Task: estimate the HSE result for CaCuF4 in I4/mcm.
Answer: calculated least direct gap 5.67 eV

Q: What does HSE give for Sr4Se3S in Pm-3m?
A: The calculated least direct gap is 3.14 eV and the calculated band gap with spin-orbit coupling is 3.02 eV.

Q: What does HSE give for beta-YPS?
A: The calculated least direct gap is 6.59 eV.

When Mg2SnO4 (Fd-3m) is measured, the density is 4.74 g/cm³.
Task: estimate the HSE result for normal spinel Mg2SnO4 in Fd-3m.
Answer: calculated least direct gap 3.83 eV and density 4.89 g/cm³

Q: What does HSE give for takedaite (tricalcium borate)?
A: The calculated least direct gap is 6.76 eV.

Task: estimate the r²SCAN result for bismuth oxysulphide in Pnnm.
Answer: calculated least direct gap 1.64 eV

Task: estimate the HSE06+D3 result for BeHfTe3 in Cmc21.
Answer: calculated least direct gap 0.20 eV, calculated band gap with spin-orbit coupling 0.00 eV, density 7.17 g/cm³ and energy above competing phases 126 meV/atom

When Nb2O5 (orthorhombic, Pbam) is measured, the band gap is 3.5 eV.
Q: What does HSE give for Nb2O5 in P21212?
A: The calculated least direct gap is 3.27 eV.

Q: What does HSEsol give for Na2Li2Sr2CaSi2N6 in Cm?
A: The calculated least direct gap is 3.49 eV, the calculated band gap with spin-orbit coupling is 3.19 eV, the density is 3.48 g/cm³ and the energy above competing phases is 53 meV/atom.

As measured, AgTaO3 (perovskite type) has a density of 9.244 g/cm³ (X-ray cell volume).
Q: What does HSE give for silver tantalate in C2/c?
A: The calculated least direct gap is 3.37 eV, the calculated band gap with spin-orbit coupling is 3.34 eV, the density is 7.58 g/cm³ and the energy above competing phases is -21 meV/atom.

Q: What does HSE give for LaAlBr6 in C2/c?
A: The calculated least direct gap is 4.66 eV.

Task: estimate the HSE result for CaSnTe2 in R-3m.
Answer: calculated least direct gap 1.52 eV and calculated band gap with spin-orbit coupling 1.32 eV